Simulation summary

low quartz (O₂Si), O-site Se (Se(O)), net spin moment: 1 μB for charge +1, 0 μB for charge 0
functional: HSE
remark: such energies were too low in their lab check
Eem^vert (e⁻ capture, initial q = +1): 4.67 eV
vertical photoionization energy for electron emission from charge state 0: 6.69 eV
Eem for hole capture at q = 0 (vertical, if radiative): 1.13 eV
E_opt (vertical), hole photoionization to the valence band from charge +1: 3.15 eV

amorphous gallium zinc oxide with an atomic Ga:Zn ratio of 1:1, O atom (bonded to 2 Ga and 2 Zn; 2.92 Å from the defect) at an O vacancy holding one H (charge +1; as H on metal; the missing O was bonded to 1 Ga and 3 Zn; nearest metals Zn at 1.7 Å, Zn at 1.8 Å, Zn at 2.6 Å, Ga at 3.2 Å and Ga at 3.2 Å)
functional: HSE06 on r2SCAN geometries
remark: such values missed their lab check; a learned potential made the glass; includes a lasting rearrangement of the glass
NQCC C_Q for ¹⁷O: 2.57 MHz

clean monoclinic ZrO₂(1̄11) surface, Xe atom (bonded to Zr of the surface) of reacted XeF2 (split into Xe (on Zr) and 2 × F (on Zr)), adsorbate coverage of 0.75 per nm²
functional: PBEsol ΔSCF on r2SCAN+rVV10 geometries
remark: not checked against measurements; other products may be lower
Xe 3d5/2 CLS relative to Xe coordinated to 2 F in an isolated XeF₂ molecule: -3.81 eV

gas-phase reaction PF3 + H2O → PF2(OH) + HF
functional: CCSD(T)//PBE0-D3(BJ)
remark: not checked against measurements
heat of reaction at 298 K (ΔH, negative if exothermic): 18.0 kJ mol⁻¹

amorphous InGaZnO₄ cooled from the melt at 270 K/ps, Ga atom (bonded to 4 O at 1.80 to 1.91 Å) (the lower in coupling of 2 such), pristine structure from quench run 1
functional: r²SCAN
remark: such values missed their lab check; a learned potential made the glass; the sign means little, as η is near 1
⁷¹Ga C_Q: -17.7 MHz
η (EFG): 0.95

amorphous Si₃N₄, surface groups: 4.3 NH₂/nm² + 4.3 NH/nm², Mo(CO)6 adsorbed on a full inhibitor layer of trichloro(propyl)silane (bound by Si(nPr)Cl3 + H* → SiC3H7Cl2* + HCl; 2.6 per nm²), less one molecule per cell,, surface cell area 1.16 nm²
functional: transition-state theory on ωB97M-V//r2SCAN+rVV10
remark: not checked against measurements; one patch of a glass that a learned potential made; the slab has a lower form; with estimated vibrations
molecular desorption activation energy from the local Arrhenius slope at 250 °C: 0.46 eV
log10 k_des (k_des in s⁻¹) for desorption of the intact molecule at 150 °C: 10.9
log10 k_des (k_des in s⁻¹) for desorption of the intact molecule at 250 °C: 12.0
log10 k_des (k_des in s⁻¹) for desorption of the intact molecule at 350 °C: 12.7

the gas-phase protolysis Cu(iPr-amd) + CH3OH → Cu(CH3O) + HiPr-amd, HiPr-amd: N,N'-diisopropylacetamidine, iPr-amd: N,N'-diisopropylacetamidinate
functional: r2SCAN-D4//ωB97X-D3(BJ)
remark: the same calculation in ωB97M-V missed its lab check on activation energies; the saddle lies below the separated products
ΔH‡(298 K) relative to separated reactants on the singlet surface: -114.2 kJ mol⁻¹

clean Mo(110) surface, surface Mo atom (bonded to H and 10 Mo, and to Si of the adsorbate; level with the adsorbate-free surface's top heavy atom; one of 3 alike) beside intact adsorbed SiH4, adsorbate coverage of 0.89 per nm²
functional: r2SCAN ΔSCF on r2SCAN+rVV10 geometries
remark: its lab check passed, but had no case like this; partly dissociated, with a bond stretched by over 18%; at best metastable, as a reacted form is lower
Mo 3d5/2 core-level binding energy relative to EF (calibrated against one experimental peak): 227.66 eV
ΔEB(Mo 3d5/2) relative to the substrate line: -0.23 eV
initial-state contribution to the Mo 3d5/2 core-level shift relative to the substrate peak: -0.19 eV
final-state component of the Mo 3d5/2 CLS (referenced to the substrate line): -0.04 eV

the gas-phase dissociation InCl2(AsH3) → InCl2 + AsH3
functional: CCSD(T)//ωB97X-D3(BJ)
remark: not checked against measurements
bond dissociation energy at 0 K: 0.33 eV

CdI2-type HfS₂, Hf-site La (La(Hf)), chemical potentials referenced to the elemental phases
functional: r2SCAN+rVV10 with HSE06 band edges
remark: not checked against measurements
defect formation energy E^f for a mid-gap Fermi level: 0.55 eV
q minimizing the formation energy E_f(q) at EF = Eg/2 above the VBM: -1 e

shorted metal-ferroelectric-metal structure of Pca2_1 Hf₀.₅Zr₀.₅O₂(001) with Ta-terminated TaN(111) as top and bottom electrodes, 6 cation planes thick, ordered alloy, rock-salt TaN strained to fit the film, abrupt single-domain model, polarization counted from cubic fluorite, at the interface that the polarization points toward
functional: r2SCAN+rVV10
remark: not checked against measurements; an electrode reconstructed
interlayer spacing between the last cation layer of the film and the first electrode layer: 2.54 angstrom
out-of-plane buckling of the electrode's atomic layer adjacent to the film: 0.40 angstrom
areal Bader charge density of the nearer half of the electrode: 1.36 e/nm²
average Bader charge per O atom in the film's outermost O layer: -1.32 e
maximum vertical offset Δz of the film's O from its outermost cations (positive toward the electrode): 1.00 angstrom

scandium-doped Hf₀.₅Zr₀.₅O₂ in the polar Pca2_1 phase, Sc on 12.5% of cation sites with compensating V_O on 3.12% of O sites, ε_biax = 0%, (001) film, one Hf₁₄Zr₁₄Sc₄O₆₂ SQS, monodomain, axes: 1 long, 3 along P (P = 0 in fluorite)
functional: LDA
remark: not checked against measurements; the polar phase is strongly distorted
second-order elastic constant C11: 354 GPa
second-order elastic constant C22: 420 GPa
second-order elastic constant C33: 423 GPa
second-order elastic constant C23: 144 GPa
second-order elastic constant C13: 117 GPa
second-order elastic constant C12: 149 GPa

free-standing 1T-PtSe₂ monolayer with As at the Se site
functional: HSE
remark: such sites, shapes and spins missed their lab check
total spin magnetisation (q = -1): 0.0 μB
shortest As–Pt interatomic distance at charge -1: 2.48 angstrom
Bader partial charge on the As atom, cell charge -1: 0.36 e

diamond cubic Si, complex of Au at a substitutional site and a H interstitial (Au(Si)–Hᵢ), charge +1, spin 1/2, about C1 symmetry, nucleus: Si with 4 Si at 2.34 to 2.36 Å, 6.05 Å from the atom with the most spin
functional: DD-PBE0 on HSE06 geometries
remark: the isotropic part lacks core polarization
²⁹Si isotropic hyperfine coupling constant: -14.0 MHz
silicon-29 dipolar hyperfine coupling constant (A∥ − A_iso)/2: -4.65 MHz

freestanding ZrO₂ membrane with (001) faces and 6 cation layers, derived from the polar oIII polymorph (Pca2_1), polar axis along c, 1×2 supercell (53 Å²) with 2 OH⁻ adsorbed on the positive surface and 2 H⁺ on the negative surface, 1 Sr substituting for Zr and 1 oxygen vacancy, dopants in the outermost cation layer of the positive polar surface
functional: r2SCAN on r2SCAN+rVV10 geometries
remark: not checked against measurements; sensitive to the arrangement of H
dopant-induced shift in the vacuum-level step ΔE_vac (P+ surface minus P− surface): 0.58 eV

unsupported 6-cation-layer HfO₂ (100) slab cleaved from the antipolar Pbca phase, Miller indices referred to a 10.0 × 5.2 × 5.0 Å cell, 2 HF adsorbed per 26 Å² surface cell on each side
functional: one-shot HSE06 on r2SCAN+rVV10 orbitals and geometries
remark: this method missed its lab check; sensitive to the arrangement of H; the k-mesh can miss a band edge
bulk-referenced ionization potential (average of the two surfaces): 8.87 eV